Calculated properties

Formula & Symmetry & Case & Method & Remark & Result \\
\hline
CrSiTe3 & R-3 & sheet, 1 layer & r2SCAN+D3(BJ) & - & electron affinity χ 4.4 eV \\
Ge$_3$Si$_3$N$_8$ & P-6 & $\mathrm{O_{N}}$ defect (next to 3 Si), substitution level 1/16 & DFT (PBEsol) & - & lattice constant a 7.924 angstrom; lattice parameter c 3.011 angstrom; ⟨d$_{NN}$⟩ (dopant site, 3-fold coordination) 1.814 angstrom; lattice volume change on a per-atom basis 1.684 % \\
LaFeSi (100) & P4/nmm & 8.1 Å thin film & vdW-DF-C09 & - & computed band gap E$_g$ 0.0 eV \\
In$_2$Te$_2$S (010) & Cm & 8.5 Å thin film & DFT (PBEsol) & - & electron affinity χ 4.2 eV \\
Al$_4$TaNb$_3$O$_{16}$ & Immm & $\mathrm{Va_{Al}}^{0}$ defect (site 1 of 2), 24-atom supercell, referenced to the pure elements & PET-OMat-S (machine-learned potential) & - & energy of formation 11.5 eV \\
Y$_4$MgZnS$_8$ & F-43m & - & DFT (PBEsol) & - & longitudinal sound speed in the polycrystalline material 5.416 km s⁻¹; polycrystalline shear wave velocity 2.712 km s⁻¹; θ$_D$ from the mean sound velocity 316.3 K \\
MgGeN$_2$ & P3m1 & - & RPBE & - & volume 13 Å3/atom \\
WGeSi & I4mm & $\mathrm{Ge_{W}}^{0}$ defect, 27-atom supercell, referenced to the pure elements & DFT (PBE) & doubtful: it includes the strain energy of another functional's geometry & energy of formation 4.1 eV \\